Calculated properties

## ordered Al0.75Ga0.25As (No. 215)
MACE-MPA-0 (machine-learned potential) results
ω_max(Γ) of the simulation cell: 330.8 1/cm
energy of mixing ΔE_mix (reference states: GaAs and AlAs, both in space group F-43m): -1.955 meV/atom

## ordered GaSb0.25P0.75 (No. 215)
PET-OMat-S (machine-learned potential) results
ω_max(Γ) of the simulation cell: 323.8 1/cm